Computed values

non-crystalline Ga<sub>2</sub>O<sub>3</sub>, Ga atom (neighbours O at 1.83, 1.86, 1.88 and 1.89 Å; nearest metal Ga at 2.85 Å; 1.79 Å from the defect) at an O vacancy (charge +1; the missing O was bonded to 3 Ga; nearest metals Ga at 1.8 Å, Ga at 1.8 Å, Ga at 1.9 Å, Ga at 3.4 Å and Ga at 3.5 Å) / HSE06 on r2SCAN geometries (remark: not checked against measurements; a learned potential made the glass; this method's Ga and In couplings were 30 to 70% too small in two measured radicals; the isotropic part lacks core polarization; this form is never the stable one in HSE06) / isotropic ⁶⁹Ga hyperfine coupling: 34.5 MHz / principal ⁶⁹Ga hyperfine value (smallest in size): 26.5 MHz / principal ⁶⁹Ga hyperfine value (middle in size): 28.9 MHz / principal ⁶⁹Ga hyperfine value (largest in size): 48.2 MHz
amorphous InGaZnO<sub>4</sub> cooled from the melt at 3 K/ps, Ga atom (neighbours O at 1.81, 1.85 and 1.88 Å; nearest metal Ga at 2.55 Å; 1.89 Å from the defect) with the most spin in its sphere at an O vacancy (charge +1; the missing O was bonded to 3 Ga; nearest metals Ga at 1.9 Å, Ga at 1.9 Å, Ga at 2.2 Å, Ga at 2.9 Å and Zn at 3.4 Å) / HSE06 on r2SCAN geometries (remark: not checked against measurements; a learned potential made the glass; this method's Ga and In couplings were 30 to 70% too small in two measured radicals; the isotropic part lacks core polarization; this form is never the stable one in HSE06) / isotropic ⁶⁹Ga hyperfine coupling: 1422 MHz / principal ⁶⁹Ga hyperfine value (smallest in size): 1335 MHz / principal ⁶⁹Ga hyperfine value (middle in size): 1339 MHz / principal ⁶⁹Ga hyperfine value (largest in size): 1590 MHz